Bi3GeS6 in Cmc21, No. 36
functional: r²SCAN+rVV10
mean atoms-in-molecules (AIM) charge on Bi: 1.32 e
mean atoms-in-molecules (AIM) charge on Ge: 1.33 e
mean atoms-in-molecules (AIM) charge on S: -0.88 e

SrB2S4 in Cc, No. 9
functional: DFT (r2SCAN)
mean atoms-in-molecules (AIM) charge on Sr: 1.61 e
mean atoms-in-molecules (AIM) charge on B: 1.71 e
mean atoms-in-molecules (AIM) charge on S: -1.26 e

Ca4Mg3Zn2 in C2/m, No. 12
functional: DFT (r2SCAN)
mean atoms-in-molecules (AIM) charge on Ca: 1.20 e
mean atoms-in-molecules (AIM) charge on Mg: 0.13 e
mean atoms-in-molecules (AIM) charge on Zn: -2.59 e

AgAlCl4 in I-4, No. 82
functional: r²SCAN+rVV10
mean atoms-in-molecules (AIM) charge on Ag: 0.60 e
mean atoms-in-molecules (AIM) charge on Al: 2.46 e
mean atoms-in-molecules (AIM) charge on Cl: -0.76 e

BaLaI5 in P21/m, No. 11
functional: r²SCAN+rVV10
mean atoms-in-molecules (AIM) charge on Ba: 1.49 e
mean atoms-in-molecules (AIM) charge on La: 1.87 e
mean atoms-in-molecules (AIM) charge on I: -0.67 e

CsKPbSe2 in C2/m, No. 12
functional: r²SCAN+rVV10
mean atoms-in-molecules (AIM) charge on Cs: 0.79 e
mean atoms-in-molecules (AIM) charge on K: 0.78 e
mean atoms-in-molecules (AIM) charge on Pb: 0.58 e
mean atoms-in-molecules (AIM) charge on Se: -1.07 e

BaNiSi2 in R-3m, No. 166
functional: DFT (r2SCAN)
mean atoms-in-molecules (AIM) charge on Ba: 1.14 e
mean atoms-in-molecules (AIM) charge on Ni: -0.67 e
mean atoms-in-molecules (AIM) charge on Si: -0.23 e

Sc4AgGa2Al in R-3m, No. 166
functional: DFT (r2SCAN)
mean atoms-in-molecules (AIM) charge on Sc: 1.41 e
mean atoms-in-molecules (AIM) charge on Ag: -1.42 e
mean atoms-in-molecules (AIM) charge on Ga: -1.46 e
mean atoms-in-molecules (AIM) charge on Al: -1.31 e

Ca2Ir5SnSi2 in P4/mbm
functional: DFT (r2SCAN)
mean atoms-in-molecules (AIM) charge on Ca: 1.38 e
mean atoms-in-molecules (AIM) charge on Ir: -1.20 e
mean atoms-in-molecules (AIM) charge on Sn: 0.67 e
mean atoms-in-molecules (AIM) charge on Si: 1.28 e

Hf3Ni3Sb4 in I-43d, No. 220
functional: DFT (r2SCAN)
mean atoms-in-molecules (AIM) charge on Hf: 1.65 e
mean atoms-in-molecules (AIM) charge on Ni: -0.86 e
mean atoms-in-molecules (AIM) charge on Sb: -0.60 e

RbMgInAs2 in C2/m, No. 12
functional: r²SCAN+rVV10
mean atoms-in-molecules (AIM) charge on Rb: 0.79 e
mean atoms-in-molecules (AIM) charge on Mg: 1.60 e
mean atoms-in-molecules (AIM) charge on In: 0.68 e
mean atoms-in-molecules (AIM) charge on As: -1.54 e

Y3Sn2Si2 in C2/m
functional: DFT (r2SCAN)
mean atoms-in-molecules (AIM) charge on Y: 1.55 e
mean atoms-in-molecules (AIM) charge on Sn: -1.31 e
mean atoms-in-molecules (AIM) charge on Si: -1.02 e

ordered ScSb0.8As0.2 in I4/mmm, No. 139
functional: DFT (r2SCAN)
mean atoms-in-molecules (AIM) charge on Sc: 1.60 e
mean atoms-in-molecules (AIM) charge on Sb: -1.57 e
mean atoms-in-molecules (AIM) charge on As: -1.73 e

K3ReO4 in I-42m, No. 121
functional: DFT (r2SCAN)
mean atoms-in-molecules (AIM) charge on K: 0.85 e
mean atoms-in-molecules (AIM) charge on Re: 2.13 e
mean atoms-in-molecules (AIM) charge on O: -1.17 e

SrCu3Sb2 in C2/m
functional: DFT (r2SCAN)
mean atoms-in-molecules (AIM) charge on Sr: 1.40 e
mean atoms-in-molecules (AIM) charge on Cu: -0.01 e
mean atoms-in-molecules (AIM) charge on Sb: -0.69 e

MgOsO4 in Cmmm, No. 65
functional: DFT (r2SCAN)
mean atoms-in-molecules (AIM) charge on Mg: 1.77 e
mean atoms-in-molecules (AIM) charge on Os: 2.56 e
mean atoms-in-molecules (AIM) charge on O: -1.08 e

SiAs2 in C2/m
functional: r²SCAN+rVV10
mean atoms-in-molecules (AIM) charge on Si: 1.03 e
mean atoms-in-molecules (AIM) charge on As: -0.51 e

CuMnI4 in I-4, No. 82
functional: r²SCAN+U+rVV10
mean atoms-in-molecules (AIM) charge on Cu: 0.49 e
mean atoms-in-molecules (AIM) charge on Mn: 1.15 e
mean atoms-in-molecules (AIM) charge on I: -0.41 e

ScRhP in P-62m
functional: DFT (r2SCAN)
mean atoms-in-molecules (AIM) charge on Sc: 1.61 e
mean atoms-in-molecules (AIM) charge on Rh: -0.56 e
mean atoms-in-molecules (AIM) charge on P: -1.04 e

Sr2Ir12Si7 in P-6, No. 174
functional: DFT (r2SCAN)
mean atoms-in-molecules (AIM) charge on Sr: 1.36 e
mean atoms-in-molecules (AIM) charge on Ir: -1.01 e
mean atoms-in-molecules (AIM) charge on Si: 1.35 e

Sr8As2P3 in Cmmm, No. 65
functional: r²SCAN+rVV10
mean atoms-in-molecules (AIM) charge on Sr: 1.34 e
mean atoms-in-molecules (AIM) charge on As: -2.25 e
mean atoms-in-molecules (AIM) charge on P: -2.08 e

C12H8CuN4O2 in P21, No. 4
functional: r²SCAN+rVV10
mean atoms-in-molecules (AIM) charge on Cu: 1.18 e
mean atoms-in-molecules (AIM) charge on C: 0.21 e
mean atoms-in-molecules (AIM) charge on O: -1.22 e
mean atoms-in-molecules (AIM) charge on N: -0.48 e
mean atoms-in-molecules (AIM) charge on H: 0.08 e

La2Ag3 in Fdd2, No. 43
functional: DFT (r2SCAN)
mean atoms-in-molecules (AIM) charge on La: 1.30 e
mean atoms-in-molecules (AIM) charge on Ag: -0.87 e

K3Tl3PtO8 in R-3m, No. 166
functional: DFT (r2SCAN)
mean atoms-in-molecules (AIM) charge on K: 0.84 e
mean atoms-in-molecules (AIM) charge on Tl: 1.49 e
mean atoms-in-molecules (AIM) charge on Pt: 1.60 e
mean atoms-in-molecules (AIM) charge on O: -1.07 e

ScMg2In5 in I4/mmm, No. 139
functional: DFT (r2SCAN)
mean atoms-in-molecules (AIM) charge on Sc: 1.39 e
mean atoms-in-molecules (AIM) charge on Mg: 1.36 e
mean atoms-in-molecules (AIM) charge on In: -0.82 e

Y3BSe2 in Fddd, No. 70
functional: DFT (r2SCAN)
mean atoms-in-molecules (AIM) charge on Y: 1.77 e
mean atoms-in-molecules (AIM) charge on B: -2.39 e
mean atoms-in-molecules (AIM) charge on Se: -1.47 e

Ti5P2 in C2/c, No. 15
functional: DFT (r2SCAN)
mean atoms-in-molecules (AIM) charge on Ti: 0.89 e
mean atoms-in-molecules (AIM) charge on P: -2.22 e

Ta5Ga2Sb in Fmmm, No. 69
functional: DFT (r2SCAN)
mean atoms-in-molecules (AIM) charge on Ta: 0.60 e
mean atoms-in-molecules (AIM) charge on Ga: -0.93 e
mean atoms-in-molecules (AIM) charge on Sb: -1.15 e

CuNi2O4 in Fd-3m, No. 227
functional: r²SCAN+U
mean atoms-in-molecules (AIM) charge on Cu: 1.22 e
mean atoms-in-molecules (AIM) charge on Ni: 1.43 e
mean atoms-in-molecules (AIM) charge on O: -1.02 e

Mn5VO8 in C2/m, No. 12
functional: r²SCAN+U
mean atoms-in-molecules (AIM) charge on Mn: 1.59 e
mean atoms-in-molecules (AIM) charge on V: 2.27 e
mean atoms-in-molecules (AIM) charge on O: -1.28 e

V6FeCo in I4/mmm, No. 139
functional: DFT (r2SCAN)
mean atoms-in-molecules (AIM) charge on V: 0.33 e
mean atoms-in-molecules (AIM) charge on Fe: -0.92 e
mean atoms-in-molecules (AIM) charge on Co: -1.06 e

Sc4SiTe2Se in P2/m, No. 10
functional: DFT (r2SCAN)
mean atoms-in-molecules (AIM) charge on Sc: 1.58 e
mean atoms-in-molecules (AIM) charge on Si: -2.09 e
mean atoms-in-molecules (AIM) charge on Te: -1.34 e
mean atoms-in-molecules (AIM) charge on Se: -1.54 e